Calculated properties

When the Ca_Y-H_i complex in cubic Y2O3 (charge -1, spin 1/2, on the Y site with 6 O at a mean 2.28 Å, about C1 symmetry, nucleus: O with 4 Y at 2.24 to 2.34 Å and 1 H at 2.54 Å, 2.54 Å from the atom with the most spin, mean of 2 alike) is calculated with HSE06 (remark: this charge is never the stable one), the ¹⁷O A-tensor eigenvalue of smallest magnitude is -4.56 MHz, the ¹⁷O HFC principal value A_ii (second largest in magnitude) is -4.65 MHz, the largest-magnitude principal value of the ¹⁷O hyperfine tensor is -24.9 MHz and the core-polarisation term of the isotropic ¹⁷O HFCC is 5.53 MHz.

When the etch step (*C)2(*CH)CH + HF(g) → (*C)2CHF + *CH2 (HF breaking the C-C dimer bond) on diamond(100)-(2×1) with 1 H per dimer carbon (2 per dimer) (simulation cell of 1.01 nm²) is calculated with transition-state theory on RPBE//r2SCAN+rVV10 (remark: r2SCAN+rVV10 missed its lab check on barriers), the log10 reaction rate (s⁻¹ per free site, from gas, 1 Torr, 25 °C) is -44.0, the log10 reaction rate (s⁻¹ per free site, from gas, 1 Torr, 250 °C) is -23.6 and the log10 reaction rate (s⁻¹ per free site, from gas, 1 Torr, 600 °C) is -12.6.

When the reaction Ir(EtCp)(chd)* + H* → Ir(chd)* + EtCpH* on Ir(211) (EtCpH: 1-ethylcyclopentadiene, chd: 1,3-cyclohexadiene) is calculated with harmonic transition-state theory on r2SCAN+rVV10//rev-vdW-DF2 (remark: the same calculation in rev-vdW-DF2 missed its lab check on barriers; close to its periodic image, so may depend on the cell's size; a lower path, on which other bonds change too, may exist; a much lower path may exist; only an estimate, as no saddle converged), the log10 of the reverse reaction rate per site in s⁻¹ at unit coverages and 300 °C is -15.2.

When the metathesis reaction BH2Br + AlH3 → BH3 + AlH2Br in the gas phase is calculated with CCSD(T)//ωB97X-D3(BJ) (remark: not checked against measurements), the ΔH_r(T = 298 K) is -73.1 kJ/mol.